Simulation summary

## MgFeGeO₄ in Imma
r²SCAN+U and HSE06 results
electronic permittivity: 3.62
ionic permittivity: 5.51
refractive index: 1.90
birefringence: 0.027
reflectance below the gap: 0.097
electronic polarisability: 8.10 Å³ per formula unit

## cubic double perovskite Sr₂CrNbO₆
HSE06 results
electronic permittivity: 4.70
refractive index: 2.17
birefringence: 0.000
reflectance below the gap: 0.136
electronic polarisability: 16.2 Å³ per formula unit

## Zr₂Pd₂AlBi in I4̄2d
r²SCAN results
electronic permittivity: 20.2
ionic permittivity: 4.39
refractive index: 4.50
birefringence: 0.033
reflectance below the gap: 0.405
electronic polarisability: 26.3 Å³ per formula unit

## MgCdTe₂ in P3m1
HSE06 results
electronic permittivity: 7.55
refractive index: 2.75
birefringence: 0.123
reflectance below the gap: 0.217
electronic polarisability: 20.2 Å³ per formula unit